Computed values

Compound	System	Theory	Remark	P.E. w.r.t. the resting slab and a non-interacting projectile [eV]
single layer of MoS<sub>2</sub>	one impact of a neutral 5 eV O atom, incident along the normal, aimed at a point 0.1 Å from the highest Mo atom, on a line that passes 1.77 Å from S at the top and 1.80 Å from S at the top, slab at 0 K, at the moment of the greatest force on the projectile	r2SCAN+rVV10 on r2SCAN geometries	not checked against measurements; one trajectory, not a mean	1.76
Cl-exchanged α-quartz SiO<sub>2</sub>(0001) (9.7 geminal silanols per nm², 9.7 OH→Cl exchanges per nm²)	one impact of a neutral 50 eV Ar atom, incident along the normal, on a line that passes 1.93 Å from Cl 0.7 Å above the top and 0.54 Å from O 1.4 Å below the top, slab at 0 K, at the moment of the greatest force on the projectile	PBEsol on r2SCAN geometries	not checked against measurements; one trajectory, not a mean	19.26
rearranged a-Si<sub>3</sub>N<sub>4</sub> + F + NH system	one impact of a neutral 50 eV Ar atom, incident at 30° from the normal, on a line that passes 1.59 Å from H 1.0 Å below the top and 1.66 Å from N 1.8 Å below the top, slab at 0 K, at the moment of the greatest force on the projectile	RPBE on r2SCAN geometries	not checked against measurements; one trajectory, not a mean; a learned potential made the glass	22.41
bare Si(111), with adatoms and rest atoms (2×2)	one impact of a neutral 25 eV Ar atom, incident along the normal, on a line that passes 1.28 Å from Si 1.3 Å below the top and 1.35 Å from Si 1.8 Å below the top, slab at 0 K, at the moment of the greatest force on the projectile	r2SCAN	not checked against measurements; one trajectory, not a mean	9.81
clean (110) surface of molybdenum	one impact of a neutral 50 eV Ar atom, incident along the normal, aimed at a point 0.1 Å from the middle of the widest gap between the top atoms, on a line that passes 1.56 Å from Mo at the top and 1.72 Å from Mo at the top, slab at 0 K, at the moment of the greatest force on the projectile	r2SCAN+rVV10 on r2SCAN geometries	not checked against measurements; one trajectory, not a mean	28.13
clean (100) surface of tungsten	one impact of a neutral 25 eV He atom, incident along the normal, on a line that passes 1.63 Å from W at the top and 1.06 Å from W 1.5 Å below the top, slab at 0 K, at the moment of the greatest force on the projectile	RPBE on r2SCAN geometries	not checked against measurements; one trajectory, not a mean	22.83
hydroxylated monoclinic HfO2(-111), with 2.3 terminal OH and 2.3 bridging OH per nm², after adding 3.1 HF per nm²	one impact of a neutral 25 eV Ar atom, incident along the normal, on a line that passes 0.31 Å from Hf 2.1 Å below the top and 1.68 Å from O 1.6 Å below the top, slab at 0 K, at the moment of the greatest force on the projectile	r2SCAN	not checked against measurements; one trajectory, not a mean	20.81
clean (100) surface of aluminum	one impact of a neutral 25 eV Ar atom, incident along the normal, on a line that passes 1.06 Å from Al at the top and 1.96 Å from Al at the top, slab at 0 K, at the moment of the greatest force on the projectile	RPBE on r2SCAN geometries	not checked against measurements; one trajectory, not a mean	9.46